Relaxed structures from a DFT study of Ta substituting for Ni at the coincidence interface of NiAl(110) with bcc Ta(110)

They can include metastable forms and reference structures, such as a clean host or a free molecule. Learned potentials proposed many of the starting structures, and made any amorphous part.

A periodic cell (Al48Ni47Ta37), relaxed in r2SCAN with the first 21 atoms held:
132
Lattice="8.5906 0 0 2.8635 8.0993 0 1.9081 0.719 25.8135" pbc="T T T"
Ta 4.364 1.773 21.035
Ta 7.228 1.773 21.035
Ta 10.091 1.773 21.035
Ta 4.667 7.039 21.037
Ta 7.531 7.039 21.037
Ta 10.395 7.039 21.037
Ta 3.089 4.404 21.104
Ta 5.953 4.404 21.104
Ta 8.816 4.404 21.104
Ni 4.522 8.462 23.332
Ni 7.386 8.462 23.332
Ni 10.249 8.462 23.332
Al 3.049 2.422 23.39
Al 5.913 2.422 23.39
Al 8.776 2.422 23.39
Ni 4.52 4.415 23.36
Ni 7.384 4.415 23.36
Ni 10.247 4.415 23.36
Al 5.99 6.406 23.39
Al 8.854 6.406 23.39
Al 11.718 6.406 23.39
Al 1.179 1.679 1.6
Al 4.04 1.679 1.6
Al 6.905 1.679 1.599
Ni 2.612 3.704 1.605
Ni 5.475 3.705 1.605
Ni 8.34 3.703 1.605
Al 4.047 5.729 1.603
Al 6.911 5.729 1.605
Al 9.773 5.729 1.605
Ni 5.476 7.754 1.596
Ni 8.339 7.754 1.596
Ni 11.204 7.752 1.595
Ni 2.611 1.68 3.625
Ni 5.475 1.678 3.618
Ni 8.339 1.682 3.617
Al 4.043 3.709 3.622
Al 6.907 3.709 3.623
Al 9.772 3.711 3.622
Ni 2.614 5.739 3.626
Ni 5.474 5.735 3.626
Ni 8.34 5.737 3.629
Al 4.044 7.757 3.617
Al 6.907 7.756 3.616
Al 9.772 7.757 3.617
Al 1.18 1.689 5.639
Al 4.044 1.688 5.638
Al 6.908 1.689 5.635
Ni 2.611 3.712 5.641
Ni 5.472 3.708 5.639
Ni 8.342 3.712 5.64
Al 6.905 5.737 5.649
Al 9.773 5.739 5.649
Ni 5.476 7.764 5.633
Ni 8.336 7.764 5.632
Ni 11.206 7.768 5.632
Al 4.044 5.738 5.652
Ni 2.612 1.693 7.652
Ni 5.476 1.694 7.653
Ni 8.338 1.692 7.654
Al 4.037 3.722 7.665
Al 6.905 3.72 7.654
Al 9.771 3.719 7.666
Ni 2.608 5.733 7.684
Ni 8.339 5.743 7.675
Ni 5.48 5.753 7.684
Al 4.05 7.763 7.662
Al 6.907 7.766 7.662
Al 9.774 7.765 7.651
Al 4.071 1.698 9.649
Al 6.907 1.697 9.673
Al 9.743 1.695 9.651
Ni 2.604 3.696 9.731
Ni 5.472 3.719 9.674
Ni 8.323 3.709 9.677
Al 4.044 5.748 9.688
Al 9.767 5.744 9.69
Al 6.911 5.751 9.691
Ni 5.484 7.799 9.728
Ni 8.355 7.785 9.674
Ni 11.205 7.776 9.672
Ni 5.487 1.706 11.712
Ni 8.326 1.699 11.714
Al 6.859 3.746 11.699
Al 4.048 3.885 11.721
Ni 8.338 5.751 11.746
Al 4.04 7.624 11.721
Al 9.818 7.758 11.699
Al 9.659 3.833 11.752
Ni 5.53 5.741 11.753
Ni 11.149 5.764 11.752
Al 7.02 7.672 11.752
Ta 2.614 1.705 11.989
Ta 6.924 5.67 14.03
Ta 9.753 5.853 14.031
Ta 5.216 3.078 14.059
Ta 8.111 3.093 14.072
Ta 4.041 5.761 14.051
Ta 8.571 8.426 14.073
Ta 11.465 8.438 14.063
Ta 2.37 3.239 14.158
Ta 5.72 8.271 14.161
Ta 4.071 1.7 16.413
Ta 6.924 1.705 16.379
Ta 9.777 1.708 16.415
Ta 3.111 4.432 16.444
Ta 5.975 4.399 16.418
Ta 8.832 4.428 16.417
Ta 7.827 7.093 16.429
Ta 10.685 7.12 16.427
Ta 4.958 7.088 16.454
Ta 5.041 3.071 18.703
Ta 7.901 3.074 18.698
Ta 10.764 3.074 18.704
Ta 4.008 5.739 18.72
Ta 6.873 5.735 18.708
Ta 9.736 5.745 18.707
Ta 8.805 8.458 18.744
Ta 11.665 8.461 18.749
Ta 5.943 8.459 18.751
Ni 4.511 2.371 25.395
Ni 7.373 2.372 25.395
Ni 10.238 2.37 25.395
Al 5.952 4.418 25.398
Al 8.816 4.418 25.398
Al 11.679 4.418 25.398
Ni 4.53 6.466 25.397
Ni 7.395 6.466 25.397
Ni 10.257 6.466 25.397
Al 5.953 8.468 25.377
Al 8.816 8.468 25.378
Al 11.679 8.468 25.378

A periodic cell (Al48Ni47Ta37), relaxed in r2SCAN with the first 21 atoms held:
132
Lattice="8.5906 0 0 2.8635 8.0993 0 1.9081 0.719 25.8135" pbc="T T T"
Ta 4.364 1.773 21.035
Ta 7.228 1.773 21.035
Ta 10.091 1.773 21.035
Ta 4.667 7.039 21.037
Ta 7.531 7.039 21.037
Ta 10.395 7.039 21.037
Ta 3.089 4.404 21.104
Ta 5.953 4.404 21.104
Ta 8.816 4.404 21.104
Ni 4.522 8.462 23.332
Ni 7.386 8.462 23.332
Ni 10.249 8.462 23.332
Al 3.049 2.422 23.39
Al 5.913 2.422 23.39
Al 8.776 2.422 23.39
Ni 4.52 4.415 23.36
Ni 7.384 4.415 23.36
Ni 10.247 4.415 23.36
Al 5.99 6.406 23.39
Al 8.854 6.406 23.39
Al 11.718 6.406 23.39
Al 1.178 1.668 1.606
Al 4.041 1.668 1.609
Al 6.904 1.668 1.609
Ni 2.612 3.692 1.604
Ni 5.476 3.695 1.605
Ni 8.339 3.693 1.603
Al 4.045 5.718 1.598
Al 6.91 5.718 1.597
Al 9.776 5.718 1.598
Ni 5.476 7.742 1.595
Ni 8.339 7.74 1.598
Ni 11.203 7.743 1.596
Ni 2.608 1.66 3.635
Ni 5.475 1.665 3.639
Ni 8.342 1.669 3.635
Al 4.04 3.69 3.623
Al 6.908 3.692 3.622
Al 9.774 3.693 3.62
Ni 2.613 5.722 3.618
Ni 5.474 5.718 3.609
Ni 8.341 5.726 3.609
Al 4.041 7.742 3.617
Al 6.907 7.744 3.619
Al 9.775 7.746 3.619
Ni 2.609 3.689 5.647
Ni 5.469 3.689 5.638
Ni 8.348 3.697 5.631
Al 4.04 5.716 5.636
Al 6.908 5.718 5.624
Al 9.775 5.72 5.635
Ni 5.467 7.742 5.628
Ni 8.345 7.748 5.634
Ni 11.205 7.747 5.644
Al 1.18 1.668 5.66
Al 4.039 1.667 5.655
Al 6.912 1.67 5.655
Al 6.914 3.688 7.638
Ni 5.48 5.712 7.63
Ni 8.336 5.724 7.632
Al 6.901 7.747 7.642
Ni 2.608 1.683 7.7
Ni 5.476 1.668 7.678
Ni 8.342 1.653 7.702
Al 4.036 3.689 7.667
Al 9.767 3.69 7.669
Ni 2.61 5.717 7.662
Al 4.045 7.745 7.672
Al 9.778 7.745 7.671
Ni 5.514 3.655 9.649
Al 4.109 5.713 9.635
Al 9.707 5.72 9.642
Al 4.045 1.676 9.703
Al 6.903 1.656 9.703
Al 9.769 1.668 9.717
Ni 2.589 3.685 9.747
Ni 8.301 3.654 9.671
Al 6.907 5.72 9.663
Ni 5.508 7.779 9.675
Ni 8.303 7.779 9.657
Ni 11.225 7.747 9.767
Al 4.134 3.642 11.661
Al 9.599 3.647 11.725
Al 6.859 3.715 11.729
Ni 5.537 5.725 11.708
Ni 8.272 5.709 11.71
Al 6.955 7.736 11.739
Al 4.222 7.805 11.742
Al 9.678 7.796 11.689
Ni 8.306 1.642 11.77
Ni 2.633 1.721 11.776
Ni 5.477 1.679 11.796
Ta 11.211 5.721 11.851
Ta 6.905 5.768 14
Ta 8.111 3.049 14.117
Ta 5.257 3.123 14.12
Ta 2.407 3.208 14.07
Ta 4.096 5.795 14.07
Ta 9.714 5.759 14.062
Ta 11.406 8.33 14.067
Ta 8.554 8.434 14.13
Ta 5.71 8.49 14.12
Ta 4.067 1.716 16.401
Ta 6.922 1.71 16.403
Ta 9.786 1.711 16.372
Ta 3.114 4.421 16.441
Ta 5.982 4.431 16.425
Ta 8.84 4.419 16.425
Ta 4.962 7.114 16.436
Ta 7.821 7.101 16.434
Ta 10.685 7.111 16.447
Ta 5.041 3.074 18.711
Ta 7.91 3.072 18.705
Ta 10.767 3.072 18.703
Ta 4.01 5.741 18.71
Ta 6.874 5.741 18.703
Ta 9.735 5.742 18.711
Ta 11.671 8.465 18.746
Ta 5.938 8.465 18.752
Ta 8.804 8.465 18.758
Ni 4.511 2.366 25.399
Ni 7.374 2.365 25.401
Ni 10.237 2.366 25.399
Al 5.952 4.412 25.398
Al 8.815 4.412 25.398
Al 11.679 4.412 25.398
Ni 4.53 6.461 25.392
Ni 7.394 6.462 25.393
Ni 10.258 6.46 25.394
Al 5.952 8.464 25.377
Al 8.817 8.464 25.377
Al 11.68 8.464 25.378

A periodic cell (Al48Ni47Ta37), relaxed in r2SCAN with the first 21 atoms held:
132
Lattice="8.5906 0 0 2.8635 8.0993 0 1.9081 0.719 25.8135" pbc="T T T"
Ta 4.364 1.773 21.035
Ta 7.228 1.773 21.035
Ta 10.091 1.773 21.035
Ta 4.667 7.039 21.037
Ta 7.531 7.039 21.037
Ta 10.395 7.039 21.037
Ta 3.089 4.404 21.104
Ta 5.953 4.404 21.104
Ta 8.816 4.404 21.104
Ni 4.522 8.462 23.332
Ni 7.386 8.462 23.332
Ni 10.249 8.462 23.332
Al 3.049 2.422 23.39
Al 5.913 2.422 23.39
Al 8.776 2.422 23.39
Ni 4.52 4.415 23.36
Ni 7.384 4.415 23.36
Ni 10.247 4.415 23.36
Al 5.99 6.406 23.39
Al 8.854 6.406 23.39
Al 11.718 6.406 23.39
Al 1.176 1.647 1.606
Al 4.04 1.649 1.605
Al 6.906 1.65 1.606
Ni 2.609 3.667 1.607
Ni 5.474 3.672 1.61
Ni 8.342 3.674 1.606
Al 4.043 5.694 1.594
Al 6.911 5.695 1.594
Al 9.775 5.696 1.594
Ni 5.474 7.717 1.576
Ni 8.34 7.726 1.576
Ni 11.202 7.722 1.592
Ni 2.609 1.632 3.628
Ni 5.475 1.637 3.631
Ni 8.339 1.629 3.635
Al 4.039 3.66 3.629
Al 6.91 3.659 3.625
Al 9.771 3.658 3.633
Ni 2.61 5.689 3.608
Ni 5.47 5.688 3.603
Ni 8.345 5.688 3.602
Al 4.045 7.711 3.605
Al 6.908 7.712 3.59
Al 9.767 7.712 3.606
Al 4.046 5.67 5.627
Al 6.911 5.667 5.604
Al 9.762 5.668 5.629
Ni 5.496 7.701 5.601
Ni 8.317 7.704 5.605
Ni 11.201 7.698 5.614
Al 1.183 1.631 5.653
Al 4.038 1.636 5.651
Al 6.904 1.624 5.654
Ni 5.478 3.644 5.653
Ni 8.331 3.624 5.671
Ni 2.612 3.67 5.679
Ni 5.528 5.647 7.618
Ni 8.288 5.639 7.629
Al 4.133 7.68 7.573
Al 9.682 7.681 7.58
Ni 2.616 1.635 7.689
Ni 5.457 1.632 7.688
Ni 8.346 1.591 7.726
Al 6.902 3.622 7.679
Al 9.765 3.648 7.677
Al 4.043 3.656 7.673
Ni 2.607 5.697 7.671
Al 6.907 7.704 7.662
Al 4.041 1.671 9.742
Ni 8.308 3.645 9.717
Ni 2.629 3.69 9.717
Ni 5.463 3.662 9.723
Al 4.15 5.634 9.674
Al 9.67 5.618 9.677
Al 6.905 5.701 9.703
Ni 8.311 7.744 9.72
Ta 11.216 7.73 9.718
Ni 5.514 7.766 9.717
Al 6.811 1.72 9.788
Al 1.27 1.75 9.785
Ni 11.192 5.791 11.715
Ni 2.661 1.745 11.848
Ni 8.345 1.693 11.793
Al 6.87 3.734 11.752
Al 4.002 3.792 11.756
Al 9.732 3.759 11.752
Ni 5.501 5.729 11.771
Ni 8.315 5.728 11.77
Al 6.942 7.743 11.768
Al 4.188 7.765 11.845
Al 9.706 7.769 11.848
Ni 5.402 1.73 11.855
Ta 4.033 5.788 14.033
Ta 6.903 5.79 14.026
Ta 9.767 5.79 14.029
Ta 2.474 3.177 14.097
Ta 5.332 3.163 14.107
Ta 8.203 3.163 14.103
Ta 5.635 8.44 14.137
Ta 8.473 8.436 14.149
Ta 11.343 8.433 14.104
Ta 4.067 1.734 16.41
Ta 6.933 1.733 16.403
Ta 9.791 1.727 16.393
Ta 8.854 4.447 16.429
Ta 3.124 4.451 16.433
Ta 5.987 4.45 16.43
Ta 4.945 7.113 16.444
Ta 10.674 7.121 16.439
Ta 7.809 7.111 16.451
Ta 5.049 3.083 18.707
Ta 7.913 3.083 18.705
Ta 10.774 3.081 18.704
Ta 6.873 5.749 18.714
Ta 4.008 5.751 18.712
Ta 9.736 5.752 18.713
Ta 5.933 8.47 18.754
Ta 8.798 8.471 18.755
Ta 11.661 8.472 18.751
Ni 4.51 2.358 25.399
Ni 7.374 2.355 25.399
Ni 10.237 2.357 25.401
Al 5.952 4.403 25.399
Al 8.815 4.403 25.399
Al 11.679 4.403 25.397
Ni 4.53 6.453 25.393
Ni 7.394 6.454 25.392
Ni 10.258 6.452 25.391
Al 5.95 8.455 25.372
Al 8.816 8.455 25.369
Al 11.682 8.456 25.372

A periodic cell (Al48Ni47Ta37), relaxed in r2SCAN with the first 21 atoms held:
132
Lattice="8.5906 0 0 2.8635 8.0993 0 1.9081 0.719 25.8135" pbc="T T T"
Ta 4.364 1.773 21.035
Ta 7.228 1.773 21.035
Ta 10.091 1.773 21.035
Ta 4.667 7.039 21.037
Ta 7.531 7.039 21.037
Ta 10.395 7.039 21.037
Ta 3.089 4.404 21.104
Ta 5.953 4.404 21.104
Ta 8.816 4.404 21.104
Ni 4.522 8.462 23.332
Ni 7.386 8.462 23.332
Ni 10.249 8.462 23.332
Al 3.049 2.422 23.39
Al 5.913 2.422 23.39
Al 8.776 2.422 23.39
Ni 4.52 4.415 23.36
Ni 7.384 4.415 23.36
Ni 10.247 4.415 23.36
Al 5.99 6.406 23.39
Al 8.854 6.406 23.39
Al 11.718 6.406 23.39
Al 1.18 1.705 1.605
Al 4.04 1.701 1.606
Al 6.908 1.703 1.605
Ni 2.614 3.73 1.602
Ni 5.475 3.725 1.585
Ni 8.343 3.736 1.583
Al 4.046 5.754 1.595
Al 6.91 5.755 1.595
Al 9.779 5.757 1.596
Ni 5.474 7.775 1.596
Ni 8.341 7.777 1.6
Ni 11.207 7.782 1.597
Ni 2.613 1.72 3.633
Ni 5.476 1.714 3.629
Ni 8.344 1.717 3.628
Al 4.049 3.746 3.612
Al 6.909 3.745 3.595
Al 9.771 3.746 3.611
Ni 2.617 5.775 3.611
Ni 5.473 5.777 3.603
Ni 8.346 5.778 3.605
Al 4.046 7.799 3.628
Al 6.906 7.799 3.62
Al 9.777 7.797 3.624
Al 6.914 1.729 5.646
Ni 2.615 3.767 5.622
Ni 5.501 3.761 5.613
Ni 8.319 3.765 5.609
Al 4.054 5.796 5.631
Al 6.906 5.797 5.609
Al 9.771 5.793 5.629
Ni 8.339 7.818 5.645
Al 1.178 1.734 5.652
Al 4.049 1.741 5.652
Ni 5.485 7.839 5.664
Ni 11.204 7.793 5.67
Al 4.135 3.786 7.581
Al 9.682 3.787 7.576
Ni 5.525 5.831 7.635
Ni 8.293 5.823 7.624
Ni 5.501 1.74 7.682
Ni 8.33 1.735 7.684
Ni 2.608 1.781 7.719
Al 6.909 3.77 7.666
Ni 2.619 5.776 7.676
Al 4.051 7.826 7.674
Al 6.915 7.85 7.676
Al 9.773 7.815 7.671
Al 6.91 1.723 9.741
Ni 5.506 3.749 9.723
Ni 8.302 3.728 9.721
Ta 2.601 3.767 9.715
Al 6.913 5.794 9.707
Al 4.148 5.877 9.689
Al 9.667 5.862 9.686
Ni 5.509 7.85 9.714
Ni 8.353 7.834 9.721
Ni 11.189 7.805 9.714
Al 9.684 1.646 9.774
Al 4.138 1.676 9.777
Ni 11.216 5.725 11.718
Ni 2.602 1.722 11.789
Ni 5.541 1.688 11.848
Ni 8.295 1.675 11.844
Al 4.111 3.752 11.845
Al 6.876 3.77 11.769
Al 9.633 3.757 11.843
Ni 5.509 5.788 11.78
Ni 8.314 5.787 11.78
Al 9.816 7.726 11.757
Al 4.087 7.755 11.753
Al 6.948 7.783 11.752
Ta 4.047 5.743 14.031
Ta 6.913 5.743 14.031
Ta 9.784 5.746 14.034
Ta 2.485 3.089 14.097
Ta 5.355 3.094 14.144
Ta 8.195 3.09 14.134
Ta 5.624 8.361 14.106
Ta 8.494 8.367 14.111
Ta 11.353 8.356 14.1
Ta 4.056 1.684 16.401
Ta 6.923 1.681 16.408
Ta 9.788 1.688 16.391
Ta 3.126 4.406 16.428
Ta 5.992 4.416 16.442
Ta 8.855 4.415 16.434
Ta 4.949 7.08 16.441
Ta 7.815 7.078 16.442
Ta 10.679 7.075 16.442
Ta 5.045 3.065 18.707
Ta 7.909 3.065 18.706
Ta 10.773 3.065 18.703
Ta 4.01 5.731 18.714
Ta 6.873 5.733 18.716
Ta 9.738 5.731 18.713
Ta 5.93 8.453 18.752
Ta 8.795 8.452 18.755
Ta 11.659 8.455 18.751
Ni 4.511 2.379 25.4
Ni 7.374 2.383 25.4
Ni 10.239 2.382 25.398
Al 5.95 4.428 25.393
Al 8.816 4.428 25.39
Al 11.683 4.428 25.393
Ni 4.531 6.478 25.393
Ni 7.394 6.477 25.392
Ni 10.259 6.475 25.394
Al 5.953 8.48 25.376
Al 8.817 8.479 25.378
Al 11.681 8.481 25.378
